defect chalcopyrite CdAl2Se4 (I-4) was studied in TASK, where its calculated offset of the lowest direct gap above the band gap from the TASK meta-GGA equals 0.02 eV.
Within r2SCAN, Sr3CdZn5O9 (Cc) is found to have a static relative permittivity of 10.2.
monoclinic In2Te2BrCl (#6) was studied in r2SCAN, where its ion-clamped dielectric constant equals 5.58.
Within r2SCAN+rVV10, tetragonal Li2CdGeTe4 (#82) is found to have a formation energy of -0.58 eV per atom.
Within r2SCAN, tetragonal GeP is found to have a ρ of 4.81 g/cm^3, an energy above the lowest-energy combination of other phases of 102 meV atom⁻¹, an atomization energy per atom of 3.55 eV per atom and a DOS at the Fermi level of 0.20 per eV per atom. As measured, GeP (I4mm) has a density of 4.9 g/cm³ (tetragonal high-pressure phase (distorted NaCl), quenched, X-ray density).
Within r2SCAN, tetragonal PrRh2Si2 (#139) is found to have a r2SCAN square-wire resistivity ρ (w = 8 nm, T = 300 K) of 25.1 μΩ cm.
double perovskite Ca2ZnWO6 was studied in r2SCAN+rVV10, where its mean atomic volume equals 11.5 Å³ per atom.
Within r2SCAN+rVV10, monoclinic LuCI (#12) is found to have a minimum plasma energy over polarizations of 0.80 eV, a solar absorptivity of a planar surface of 62 %, a −Re(ε)/Im(ε) at a wavelength of 633 nm of 0.00, a R(633 nm) of 34 %, a reflectance difference between polarizations at 633 nm of 63 points and a light transmittance τv of a layer of thickness 10 nm under daylight illumination of 88 %.
B19 TiPd was studied in r2SCAN, where its ρ equals 8.25 g/cm^3, its energy above the lowest-energy combination of other phases equals 6 meV atom⁻¹, its atomization energy per atom equals 4.94 eV per atom and its DOS at the Fermi level equals 0.92 per eV per atom.
SrNb2WSe6 (P-62m) was studied in r2SCAN+rVV10 with independent particles and r2SCAN+rVV10's gap, where its ε∞ (IPA) equals 11.10 and its polarization anisotropy of the absorption onset equals 0.65 eV.
Within r2SCAN, rhombohedral LiMgCuBe3 (#166) is found to have a formation energy of 0.01 eV per atom.
Within PBEsol, harmonic, rhombohedral Li2Ti2CO2 (#166) is found to have a lowest non-acoustic phonon frequency at Γ using the PBEsol functional (negative values denote imaginary modes) of 236 1/cm, a highest zone-centre vibrational frequency in PBEsol neglecting LO–TO splitting of 700 1/cm, a lowest phonon frequency at cell-doubling q-points (PBEsol, negative if imaginary) of 88 1/cm, a PBEsol frequency of the most unstable phonon mode (negative, or 0 if no mode is unstable) of 0 1/cm, a maximum phonon frequency (PBEsol) of 702 1/cm and a mean vibrational frequency calculated with the PBEsol functional of 428 1/cm.